Computed values

Within r²SCAN, ordered Na0.5Li0.5VMoO6 (P1) is found to have an optical dielectric constant calculated with r2SCAN of 5.41. Cu2ZnTiSe4 (I-42m) was studied in r²SCAN, where its V/N equals 21.9 Å^3/atom. Within Boltzmann equation in r2SCAN+U, AgCu3O2 (R-3m) (temperature: 300) is found to have a r2SCAN+U BTE lattice thermal conductivity κ_lat at 300 K, averaged over x, y and z of 2.49 W/mK, a r2SCAN+U BTE phonon thermal conductivity κph in the direction of poorest heat conduction at 300 K of 2.10 W/mK, a lattice thermal conductivity anisotropy κ_max/κ_min at 300 K (r2SCAN+U, BTE) of 1.55, a mean phonon Γ/ω at 300 K (r2SCAN+U BTE) of 3.39 % and a relative contribution of phonon coherences to the lattice thermal conductivity at 300 K (BTE, r2SCAN+U) of 6.91 %. Within r2SCAN+rVV10, the (11-2) surface of In2TiS5 (C2/m) is found to have an E_surf of 0.46 J m⁻². Re7Ir (P-6m2) (wavelength: 633, thickness: 10) was studied in r2SCAN, from the optical spectrum, where its intraband plasma frequency equals 5.88 eV. Within Boltzmann equation in r2SCAN+U, Mg4VO5 (R-3m) (temperature: 300) (remark: without scattering by spins) is found to have a mean phonon thermal conductivity κph at 300 K calculated using r2SCAN with a Hubbard U correction of 27.3 W/mK, a r2SCAN+U BTE phonon thermal conductivity κph in the direction of poorest heat conduction at 300 K of 19.20 W/mK and a lattice thermal conductivity anisotropy κ_max/κ_min at 300 K (r2SCAN+U, BTE) of 1.63. Within r2SCAN with the coupling to phonons, Co2Be9Al (P-4m2) is found to have a γ (r2SCAN) of 8.57 mJ/(mol K²). Within r2SCAN's bands fitted to HSE06's (with spin-orbit coupling), AlSbTe (Pnma) (temperature: 600, bands: hse06, carriers: electrons, doping: 19) is found to have a HSE06 band gap of the underlying bands, including spin–orbit coupling of 1.35 eV. Within Boltzmann equation in r2SCAN+U, Lu5Mo2O12 (C2) (temperature: 300) is found to have a r2SCAN+U average phonon linewidth-to-frequency ratio at 300 K of 2.5 % and a relative contribution of phonon coherences to the lattice thermal conductivity at 300 K (BTE, r2SCAN+U) of 11.38 %. Within r2SCAN+rVV10, LiCaTiWO6 (R3) is found to have a ρ of 5.68 g cm⁻³, an energy above the lowest-energy combination of other phases of 81 meV atom⁻¹, an atomisation energy per atom of 6.30 eV/atom and a DOS at the Fermi level of 0.23 per eV per atom. Within r²SCAN, the (100) surface of L21 Ru2TaGa is found to have an electron work function of 3.56 eV. Li6Mg7Ni12Ta2O27 (P-3m1) (temperature: 300) was studied in Boltzmann equation in r2SCAN+U, where its r2SCAN+U average phonon linewidth-to-frequency ratio at 300 K equals 1.5 %. Zr8N9 (P-31m) (spin-orbit: if heavy) was studied in r²SCAN, where its logarithmic average phonon frequency ω_log in r2SCAN, including any spin-orbit correction equals 33.4 meV, its r2SCAN London penetration depth λL in the clean limit, including any SOC correction equals 58 nm, its r2SCAN superconducting coherence length in the clean limit, including any spin-orbit correction equals 80 nm, its superconducting gap variation across the Fermi surface (r2SCAN, SOC-corrected where applicable) equals 31 % and its r2SCAN λ⟨ω²⟩ with spin-orbit correction where applied equals 1102 meV². NbO(PO4) (Cc) was studied in r²SCAN, where its hydrostatic piezoelectric coefficient dh equals 9.2 pC/N, its max. piezoelectric shear coefficient d_shear equals 20.4 pC/N and its maximum thickness-shear mode (TSM) coupling k² equals 17.4 %. Si2C5 (Pna21) was studied in HSE06, where its calculated band gap equals 1.97 eV. ordered Ba0.75Ca0.25RhGeH (P4/mmm) was studied in r²SCAN, where its calculated band gap equals 0.00 eV.